Calculated properties

gaseous P4, name: tetraphosphorus; CCSD(T)//ωB97X-D3(BJ) (remark: not checked against measurements); adiabatic IP 9.12 eV; adiabatic electron affinity (EA_a) 0.22 eV; vertical electron detachment energy of the anion 1.27 eV
TiN in Fm-3m, no. 225, aluminum diffusing by the vacancy mechanism, N sublattice, paired with V_N, rich limits at the elemental references or the onset of spontaneous vacancy formation, other compounds not considered; RPBE on r2SCAN geometries (remark: the same calculation in r2SCAN missed its lab check; diffusion in real samples may be far faster); activation energy for diffusion including vacancy formation in the titanium-rich limit 1.75 eV; activation energy for diffusion including vacancy formation in the nitrogen-rich limit 3.52 eV
hydroxylated (0001) surface of α-Al2O3 with a bridging OH density of 15.3 nm⁻², surface O atom (bonded to 2 Al, and to Mo of the adsorbate; 0.1 Å below the adsorbate-free surface's top heavy atom; one of 2 alike) beside the adsorbed product of the step O-H* + O-MoF5* → (O)2MoF4* + HF (earlier: MoF6 binds at O-H and loses F as HF), surface coverage 0.73 nm⁻²; HSE06 ΔSCF on r2SCAN+rVV10 geometries (remark: its lab check passed, but had no case like this; the product may have lower forms); O 1s XPS binding energy referred to the vacuum level of the surface before adsorption and calibrated to a single measured peak 534.73 eV; XPS chemical shift of O 1s from the substrate component 0.58 eV
substitutional Cl on the O site in amorphous In-Zn-O (In:Zn = 1:3), mean of the values at the individual sites; HSE (remark: a learned potential made the glass; not checked against measurements; some sites trap no further electrons; some of its traps are shallow in r2SCAN, and may ionise in a larger cell); (+1/-1) transition level below the conduction band -1.31 eV
bare Si(100), with buckled dimers (p(2×2)), Cl atom (in Cl4Ta; bonded to Ta; one of 3 alike) of reacted TaCl5 (split into Cl4Ta (on Si) and Cl (on Si)), coverage 0.85 per nm²; r2SCAN on r2SCAN+rVV10 geometries (remark: other products may be lower; less sure, as electrons probably drifted into a level that the hole pulls down); q_Bader(Cl) with the core hole (hole charge included) 0.03 e; core-hole-induced increase in the adsorbate's Bader electron count (overestimates CT) 0.40
gas-phase electron-impact dissociative ionization e + AsCl2(NCO) → AsCl2⁺ + NCO + 2e; B2GP-PLYP-D3(BJ)//ωB97X-D3(BJ) (remark: not checked against measurements); thermochemical threshold Eth(0 K) 11.96 eV
gas-phase dissociative ionization e⁻ + PEt → P⁺ + C2H5 + 2 e⁻; B2GP-PLYP-D3(BJ)//ωB97X-D3(BJ) (remark: not checked against measurements); thermochemical threshold Eth(0 K) 12.88 eV
IrSi(011) surface reaction cyclo[CH(SiCl)CHCHCHCH]* → cyclo[CH(Si)CHCHCHCH]* + Cl* (silicon termination, unit cell with b < a < c); harmonic transition-state theory on RPBE//rev-vdW-DF2 (remark: the saddle is mainly another motion than the bond's breaking); log10 of the forward rate constant in s⁻¹ at 200 °C 8.7; log10 of the forward rate constant in s⁻¹ at 300 °C 9.6; log10 of the forward rate constant in s⁻¹ at 400 °C 10.2; log10 of the reverse rate constant in s⁻¹ at 300 °C, per site at unit coverages 6.0
Hf(HCl)NCl3(ads) on HfN(100) with Hf/N termination; rev-vdW-DF2 (remark: this method missed its lab check; the program warned about an electronic state); ΔE_form (ref. Hf(s), HCl(g), NH3(g), H2(g)) -8.76 eV
Ir in Fm-3m, no. 225, B step edge (close-packed, triangular microfacet) on the (111) face, vicinal (775), 14.9 Å terraces, step height 1 ML, no reconstruction, avg. over Ir sites with CN = 9 for r_cut = 3.25 Å; GGA-PBEsol; outward displacement from the bulk position normal to the vicinal surface -0.07 Å; average relative bond-length change Δd/d_bulk -0.9 %; occupied d-band center relative to the Fermi level -3.20 eV
CuAu-ordered Ga0.5Al0.5As, point defect Cl_As, ordered alloy, elemental reference states for all atomic chemical potentials; rev-vdW-DF2 with HSE06 band edges (remark: not checked against measurements); defect formation energy at mid-gap 0.67 eV; energetically most favorable charge state, Fermi level halfway between VBM and CBM 2 e
wurtzite ZnO:Mg with 25% cation substitution and Mg columns running along the c axis, no applied stress or strain, Zn36Mg12O48 cell, mono-domain; r²SCAN (remark: the same calculation in r2SCAN+rVV10 missed its lab check); piezoelectric charge constant d33 12.9 pm/V; piezoelectric charge constant d31 -6.1 pm/V; piezoelectric charge constant d15 -11.3 pm/V; thin-film piezoelectric coefficient d33,f along c, substrate-clamped 6.54 pm/V
SiF3 + HF abstraction channel of the gas-phase H + SiF4 reaction; PW6B95-D3(BJ)//ωB97X-D3(BJ); ΔH_rxn at 298 K 113.4 kJ mol⁻¹
F-covered amorphous HfO2 (6.7 F atoms/nm²), etch step *HfF5 + *O + HF(g) + H2O(g) → *HfF5-F + *O-H + H2O(g) (HF splitting its H-F bond over HfF5 and O, with H2O as the proton's relay), at a site where one Hf atom starts bonded to F at 1.89, F at 2.06, F at 2.09, F at 2.15, F at 2.16, O at 1.96 Å, 1.19 nm² cell; transition-state theory on HSE06-D3(BJ)//r2SCAN+rVV10 (remark: not checked against measurements; a barrierless path may exist; a higher saddle may lie on the way; a lower path may exist; one patch of a glass that a learned potential made; one site of one small amorphous model; the products lie above the transition state; the saddle may be that of another motion; the surface is metastable, as it has a lower form); base-10 logarithm of the forward rate constant in s⁻¹ at 25 °C, with the adsorbed state as the initial state -1.9; base-10 logarithm of the forward rate constant in s⁻¹ at 250 °C, with the adsorbed state as the initial state 4.8; base-10 logarithm of the forward rate constant in s⁻¹ at 600 °C, with the adsorbed state as the initial state 8.4
OH-terminated a-MoO3 (4.1 OH/nm²) as a model for molybdenum native oxide, reaction O-H* + MoCp2H2 → O-MoH2(C5H5)* + CpH (MoCp2H2 = bis(cyclopentadienyl)dihydridomolybdenum), surface cell area 1.46 nm²; HSE06-D3(BJ)//r2SCAN+rVV10 (remark: not checked against measurements; one patch of a glass that a learned potential made); reaction energy between isolated reactants and isolated products -0.60 eV; ΔE, separated reactants → separated products, annealed surface -0.68 eV
low-density amorphous InGaZnO4 (5.24 g/cm³), Ga atom (neighbours O at 1.81, 1.84 and 1.92 Å; nearest metal In at 2.99 Å; 1.82 Å from the defect) with the most spin in its sphere at an O vacancy (charge +1; the missing O was bonded to 2 Ga and 1 Zn; nearest metals Ga at 1.8 Å, Ga at 1.8 Å, Zn at 2.2 Å, Ga at 3.2 Å and In at 3.4 Å); HSE06 on r2SCAN geometries (remark: not checked against measurements; a learned potential made the glass; this method's Ga and In couplings were 30 to 70% too small in two measured radicals; the isotropic part lacks core polarization; this form is never the stable one in HSE06); isotropic component of the ⁶⁹Ga hyperfine coupling tensor 1242 MHz; principal value of A(⁶⁹Ga) with the smallest magnitude 1185 MHz; ⁶⁹Ga hyperfine tensor eigenvalue of second-largest magnitude 1190 MHz; largest-magnitude principal component of the gallium-69 hyperfine interaction 1352 MHz
BBB(ads) → B2(ads) + B(ads) on Al3Sc(111) with mixed Al/Sc termination; RPBE//rev-vdW-DF2 (remark: the surface itself rearranges); intrinsic activation energy of the surface step, from the adsorbed reactant 0.91 eV
the reaction Cu(dmap)2* → Cu(CH3N(CH3)CH2CH(CH2)O)(dmap)* + H* on Al-terminated θ-CuAl2(001), dmap: 1-dimethylamino-2-propoxide; harmonic transition-state theory on r2SCAN+rVV10//rev-vdW-DF2 (remark: the same calculation in rev-vdW-DF2 missed its lab check on barriers; a bond is so stretched that an adsorbate may be little more than its pieces); log10 of the reverse rate constant in s⁻¹ at 300 °C, per site at unit coverages 3.2
reaction Rh(NH2)(OAc)2(g) → Rh(OAc)2(g) + NH2(g); r2SCAN-D4//ωB97X-D3(BJ) (remark: not checked against measurements); bond dissociation energy (BDE) at 0 K 2.07 eV
reaction in which peracetic acid oxidizes the Ge–Si bond of the SiGe model cluster GeH3–SiH3 in water, extra explicit H2O: 3, etchant: 1 mol/L, mechanism: one-step oxidation; B3LYP-D4/C-PCM (remark: this method missed its lab check; ωB97M-V's barriers for Ge and SiGe are far above those from measured etch rates); increase in Gibbs energy at 25 °C across the pair of points setting the barrier in ωB97M-V 102.9 kJ mol⁻¹
[Bi(C4H4O6)(H2O)5]⁺(aq), distorted pentagonal bipyramidal, singlet, ligand bound by 1 alcohol O and 1 carboxyl O, protonated at alcohol O and carboxyl O; ligand, in any protonation state: L-tartrate; B3LYP-D4/C-PCM with no outer waters; bond length from Bi to the ligand's alcohol O 2.159 Å; Bi–O(carboxyl) bond length 2.308 Å; minimum Bi–O(H2O) bond distance 2.491 Å; largest Bi–Ow bond distance 2.730 Å
O-transfer step from adsorbed CHCO to the Rh(111) surface, CHCO* → CHC* + O*; harmonic transition-state theory on optB88-vdW//rev-vdW-DF2 (remark: the same calculation in rev-vdW-DF2 missed its lab check on barriers); log10 of the forward rate constant in s⁻¹ at 200 °C -7.3; log10 of the forward rate constant in s⁻¹ at 300 °C -3.9; log10 of the forward rate constant in s⁻¹ at 400 °C -1.5; log10 of the reverse rate constant in s⁻¹ at 300 °C, per site at unit coverages -0.8
Ruddlesden-Popper phase Sr4Ti3O10, (001) film at -1% biaxial strain, space group Cmce; DD-PBE0 on r2SCAN+rVV10 geometries (remark: not checked against measurements); computed Eg 3.5 eV
intergranular C in bcc Mo (Σ19 (116)[1-10] symmetric tilt boundary), interstitial impurity, 1.63 impurity atoms per nm²; r2SCAN + Landauer transport (remark: this method missed its lab check on pure metals' clean boundaries; may not be converged); solute-induced increase in specific grain boundary resistance -0.087 fΩ m²; AR 0.764 fΩ m²; electron reflection coefficient R (mean) 48.5 %; specific Landauer conductance (per unit area) 0.6355 ×10¹⁵ S/m²
NiAs2 in Pbca, r2SCAN structure, axes a < b < c; r2SCAN+SOC; ballistic-limit conductance per cross-sectional area, current crossing the (001) plane 0.143 ×10¹⁵ S/m²; ballistic-limit conductance per cross-sectional area, current crossing the (100) plane 0.118 ×10¹⁵ S/m²; ballistic-limit conductance per cross-sectional area, current crossing the (010) plane 0.122 ×10¹⁵ S/m²; ballistic-limit conductance per cross-sectional area, current crossing the (110) plane 0.123 ×10¹⁵ S/m²; ballistic-limit conductance per cross-sectional area, current crossing the (101) plane 0.127 ×10¹⁵ S/m²; ballistic-limit conductance per cross-sectional area, current crossing the (011) plane 0.135 ×10¹⁵ S/m²
a-In–Ga–Zn–O with cation ratio In:Ga:Zn = 1:4:1, Ga atom (bonded to 4 O; 3.80 Å from the defect) at an O vacancy (charge 0; the missing O was bonded to 1 In and 1 Ga; nearest metals Ga at 1.6 Å, In at 1.7 Å, Ga at 2.8 Å, Zn at 3.0 Å and Ga at 3.7 Å); r²SCAN (remark: not checked against measurements; a learned potential made the glass; with the core hole its sign may differ); Ga 1s binding energy shift in the initial-state approximation, relative to the Ga mean in the pristine film -0.03 eV; change in the atom's initial-state Ga 1s binding energy on introducing the defect 0.01 eV
a-In–Ga–Zn–O with cation ratio In:Ga:Zn = 5:1:3, O atom (bonded to 3 In; 1.51 Å from the defect) at interstitial H (charge -1; as a hydroxyl; nearest metals Zn at 2.4 Å, In at 2.6 Å, In at 2.7 Å, In at 2.7 Å and In at 2.8 Å); HSE06 on r2SCAN geometries (remark: such values missed their lab check; a learned potential made the glass; it may ionize in a larger cell; metals trap two of the electrons, and in HSE06 such forms are almost never as stable as charge +1); ¹⁷O quadrupole coupling constant (C_Q) 3.93 MHz
amorphous In-Zn oxide (In:Zn = 1:5), Zn atom (neighbours O at 1.98, 1.99 and 2.00 Å; H at 1.71 Å; nearest metal Zn at 3.00 Å; 1.71 Å from the defect) at an O vacancy holding one H (charge -1; as H on metal; the missing O was bonded to 4 Zn; nearest metals Zn at 1.8 Å, Zn at 1.9 Å, Zn at 2.4 Å, Zn at 2.6 Å and Zn at 3.2 Å); HSE06 on r2SCAN geometries (remark: such values missed their lab check; a learned potential made the glass; it may ionize in a larger cell; metals trap two of the electrons, and in HSE06 such forms are almost never as stable as charge +1); ⁶⁷Zn quadrupolar coupling constant C_Q -12.9 MHz; EFG tensor asymmetry 0.57
Al2O3 on In3GaZn2O8 (both amorphous), O atom (bonded to 1 Ga at 1.84 Å, 1 Zn at 2.01 Å and 2 In at 2.24 to 2.30 Å; 4.9 Å into the amorphous In3GaZn2O8 from the interface) in a stack; PBEsol ΔSCF on HSE06 geometries (remark: atoms' shifts narrowly missed their lab check; one small model of the interface); O 1s CLS vs. mean BE inside a-In3GaZn2O8 0.49 eV; initial-state O 1s CLS (vs. a-In3GaZn2O8 interior average) 0.39 eV; core-hole screening contribution to the O 1s shift with respect to the average line in the interior of the amorphous In3GaZn2O8 0.10 eV
scission of SiCl3I* into SiCl2I* and Cl* on Si-terminated MnP-type RhSi(011) (cell axes ordered b < a < c); harmonic transition-state theory on RPBE//rev-vdW-DF2 (remark: further bonds break past the saddle; the reactant is unbound in this method, so this means little); log10 of the forward rate constant in s⁻¹ at 200 °C 8.3; log10 of the forward rate constant in s⁻¹ at 300 °C 9.1; log10 of the forward rate constant in s⁻¹ at 400 °C 9.6
amorphous oxide of In and Zn in the atomic ratio 1:1, Zn atom (bonded to 4 O at 1.94 to 2.08 Å), pristine structure from quench run 2; HSE06 on r2SCAN geometries (remark: such values missed their lab check; a learned potential made the glass); ⁶⁷Zn quadrupolar coupling constant C_Q 22.3 MHz
the aqueous cleavage of the Si-N bond of Si(NH2)3-NHSi(NH2)3 (a cluster model of silicon nitride) by F⁻, 3 further explicit waters, etchant at 1 mol/L, associative path; ωB97M-V/SMD//B3LYP-D4 (remark: this method missed its lab check; ωB97M-V's Si-N barriers are far below those from measured etch rates); ΔG‡ component at 25 °C from the electronic energy in vacuum -44.4 kJ mol⁻¹; continuum solvation correction ΔΔG_solv to the free-energy barrier at 25 °C 41.9 kJ mol⁻¹; ZPE correction to the activation free energy at 25 °C 12.5 kJ mol⁻¹; thermal enthalpy component of the free energy barrier at 25 °C -9.7 kJ mol⁻¹; entropic contribution (−TΔS‡) to the Gibbs free energy of activation at 25 °C 77.1 kJ mol⁻¹